A neutral C vacancy in Ti3CS (space group Cmcm, #63) (30-atom host supercell) was studied in MGGAC, where its electronic DOS in a window of about ±0.4 eV centered on the Fermi energy equals 0.474 states/eV per atom.

Sc5ZrRh6 (space group C2/m, #12) was studied in r²SCAN+SOC, where its electronic DOS in a window of about ±0.4 eV centered on the Fermi energy equals 0.497 states/eV per atom.

A sheet of PtSSe (space group P-3m1) (4 layers) was studied in r²SCAN+D3(BJ), where its avg. NN distance r_NN equals 2.439 Å, its vertical height h between the lowest and highest atoms equals 18.60 Å and its mean layer spacing equals 5.363 Å.

Within DFT (r2SCAN), the (100) face of thallium nickelate (space group Pnma, #62) (5.3 Å thin film) is found to have an E_vac − E_VBM of 6.14 eV.

A neutral Ti vacancy in Zr2TiC2 (space group C2/m, #12) (30-atom host supercell) was studied in DFT (PBEsol), where its electronic DOS in a window of about ±0.4 eV centered on the Fermi energy equals 0.591 states/eV per atom.

Within DFT (r2SCAN), a neutral Ir interstitial in Sr2IrPt3Al4 (space group P-4m2, #115) (30-atom host supercell) is found to have a greatest distance moved by any host atom of 2.454 Å.

Within DFT (PBEsol), Hg at the In position (4-fold site) in MgLa2Zn4In3 (space group C222, #21) (1 of 9 replaced) is found to have a substitution energy E_sub of 0.17 eV.

A neutral B interstitial in Sc2Rh6B (space group Fm-3m, #225) (36-atom cell, chemical potentials of the pure elements) was studied in hybrid DFT (HSE06) (remark: doubtful: it includes the strain energy of another functional's geometry), where its ΔE_f equals 0.14 eV.

Within N12, the (101) face of BaAl2Te4 (space group P4/nbm, #125) (7.8 Å thin film) is found to have a computed E_g^dir of 1.975 eV.

Within HSEsol, a neutral In vacancy in Y2InSn2 (space group P4/mbm, #127) (30-atom host supercell) is found to have an electronic DOS in a window of about ±0.4 eV centered on the Fermi energy of 0.378 states/eV per atom.

Within rVV10, Hf4ZrS5Se5 (space group Cm, #8) is found to have a lowest zone-center optical phonon frequency (negative if imaginary) of 37.29 cm-1.

CaCrMnP2 (space group I-4m2, #119) was studied in MS-B86bl, where its electronic DOS in a window of about ±0.4 eV centered on the Fermi energy equals 0.447 states/eV per atom, its DOS spin polarization near E_F equals -5.02 % and its highest spin moment of any atom equals 1.817 μ_B.

The (110) surface of NbNi2Al (space group P4/mmm) (5.9 Å film) was studied in DFT (PBEsol), where its γ_surf equals 2.21 J m-2.

Within r²SCAN+SOC, the (100) face of LaPdBi2 (space group P4/nmm, #129) (9.3 Å thin film) is found to have an electronic DOS in a window of about ±0.2 eV centered on the Fermi energy of 0.632 states/eV per atom.

Within BEEF-vdW, Ca4Ru2CoIrSn8 (space group Cm, #8) (remark: doubtful: it includes the strain energy of another functional's geometry) is found to have a ΔE_mix vs. Amm2 Ca2RuIrSn4 and Amm2 Ca2RuCoSn4 of 0.049 meV atom⁻¹.

Within DFT (r2SCAN), the (001) face of ZrIr4Sn6 (space group I-42m, #121) (9.6 Å thin film) is found to have a γ_surf of 1.06 J m-2.

Within PBEsol+D3(BJ), the (110) surface of In2PAs (space group P4/mmm) (5.6 Å film) (remark: doubtful) is found to have a work function of 4.99 eV.

AgInBi (space group Immm) was studied in r²SCAN+SOC (remark: doubtful: it includes the strain energy of another functional's geometry), where its enthalpy of formation equals 0.07 eV per atom.

The (010) face of Li2UBr6 (space group C2/m, #12) (11.7 Å thin film) was studied in PET-OMat-S+D3(BJ) (machine-learned potential), where its γ_surf equals 0.16 J m-2.

Cd2Hg3SeTe4 (space group C2, #5) was studied in DFT (LDA) (remark: doubtful: it includes the strain energy of another functional's geometry), where its ΔE_mix vs. I-4 Cd5SeTe4 and I-4 Hg5SeTe4 equals 0.555 meV atom⁻¹.

Within DFT (r2SCAN), the (001) face of CoTi2Se4 (space group C2/m, #12) (10.7 Å thin film) is found to have an electronic DOS in a window of about ±0.2 eV centered on the Fermi energy of 0.322 states/eV per atom, a DOS spin polarization near E_F of 13.66 % and a highest spin moment of any atom of 1.854 μ_B.

The (101) surface of Rb2TeBr6 (space group I4/m) (12.4 Å film) was studied in DFT (r2SCAN), where its conduction band minimum below the vacuum level equals 3.92 eV.

The (100) surface of HfTi4C5 (space group C2/m) (8.9 Å film) was studied in HISS, where its electronic DOS in a window of about ±0.2 eV centered on the Fermi energy equals 0.355 states/eV per atom.

Within DFT (PBEsol), LaScNi4 (space group P6/mmm, #191) is found to have a magnetic moment per atom of 0.04 Bohr magnetons per atom.

Sc6GeTe3S2 (space group C2, #5) was studied in DFT (LDA), where its computed band gap equals 0.00 eV.

V2Pt (space group Fmmm, #69) was studied in DFT (PBEsol) (remark: doubtful: it relaxed to a cell whose proportions differ from the given one's by over 8%), where its enthalpy of formation equals -0.35 eV per atom.

Within DFT (r2SCAN), MnCo2Ni4 (space group Cm, #8) is found to have a lattice constant a of 4.345 Å, a b-axis length of 2.511 Å, a c-axis lattice parameter of 14.25 Å, a D_calc of 8.751 g/cm3, an avg. NN distance r_NN of 2.481 Å and an average distance from Mn to its 12 nearest neighbors of 2.512 Å.

Within DFT (LDA), the (001) surface of orthorhombic CsMnO4 (space group Pnma) (4.0 Å film) is found to have a conduction band minimum below the vacuum level of 4.86 eV.

Within r²SCAN+SOC, MgY2Rh3 (space group P-3m1) is found to have an electronic DOS in a window of about ±0.4 eV centered on the Fermi energy of 0.337 states/eV per atom.

The (110) face of LiScIrSb (space group F-43m, #216) (9.0 Å thin film) was studied in vdW-DF-C09 (remark: doubtful: it includes the strain energy of another functional's geometry), where its γ_surf equals 1.52 J m-2.

Within hybrid DFT (HSE06), SrB2PtO6 (space group R-3) is found to have a lattice constant a of 4.846 Å and a c-axis lattice parameter of 16.90 Å.

The (001) face of BaCuSi (space group P213, #198) (13.1 Å thin film) was studied in HISS, where its computed band gap equals 0.00 eV.